First-principles data

Calculations on Al₂InP₃ in P6₃22 with SCAN yield an electronic density of states near the Fermi level (within about 0.4 eV) of 0.283 states/eV per atom.